With BLYP+D3(BJ), we obtain for Cd6S5Se (R3m) (at 0.5 GPa) a m<sub>e</sub>* of 0.11 m_0.

With r2SCAN, we obtain for K<sub>2</sub>AlGaSe<sub>4</sub> (P1, no. 1) a m<sub>e</sub>* of 0.35 m_0.